formula & symmetry & theory & remark & formation energy from the elements [eV/atom] \\
\hline
Sc$_{2}$PdAu & Fm-3m & r²SCAN & - & -0.90 \\
MgMoRuIr & F-43m & LDA & - & -0.08 \\
CdHfO3 & R-3 & HSE06 & - & -2.59 \\
Cu2C4N2H4IBr & P1 & r²SCAN+D3(BJ) & - & -0.14 \\
CaZnGeH & P4/nmm & BEEF-vdW & doubtful: it relaxed to a cell whose proportions differ from the given one's by over 8% & -0.37 \\
RbCdYBrCl$_{5}$ & P1 & PET-MAD-S 1.6 (machine-learned potential) & - & -2.13 \\
Ta$_{2}$WTi$_{3}$ & Amm2 & r²SCAN & - & 0.04 \\
Ga$_{2}$AlNSb$_{2}$ & Imm2 & LAK & doubtful: it includes the strain energy of another functional's geometry & -0.15 \\